First-principles data

r²SCAN predicts that Sc3TiN4 (Pm-3m) has an energy of formation of -2.12 eV per atom. r²SCAN gives CsCl-type NiSi an energy of formation of -0.24 eV per atom. When NiSi (Pnma) is measured, the formation enthalpy is -89.6 kJ/mol, or -0.464 eV/atom (298 K). r²SCAN predicts that Ti3MoSi3Ge (Pm) (remark: doubtful: it includes the strain energy of another functional's geometry) has an energy of formation of -0.59 eV per atom. PBEsol predicts that PbZnTe2 (P-4m2) has an energy of formation of -0.18 eV per atom. PET-OMat-S (machine-learned potential) gives HfVCSi (R3m) an energy of formation of -0.52 eV per atom. PBE predicts that Zr2GeO6 (P-3m1) has an energy of formation of -2.54 eV per atom. PBE+U gives RbSi3VO9 (P-6c2) an energy of formation of -2.91 eV per atom. LDA gives Sc2InN3 (P4/mmm) (remark: doubtful: it includes the strain energy of another functional's geometry) an energy of formation of -1.51 eV per atom. PBEsol predicts that Li2ZrMoO4 (P-6m2) has an energy of formation of -2.23 eV per atom. r²SCAN predicts that Ba3ZrSn2O9 (P4/mmm) has an energy of formation of -2.85 eV per atom. r²SCAN predicts that Fe4N (P-43m) (remark: doubtful: it includes the strain energy of another functional's geometry) has an energy of formation of 0.38 eV per atom. Experiment gives it a formation enthalpy of -11.1 kJ/mol, or -0.023 eV/atom (cubic, 298 K). PBE predicts that ScVAlAs (Pm) (remark: doubtful: it includes the strain energy of another functional's geometry) has an energy of formation of -0.38 eV per atom.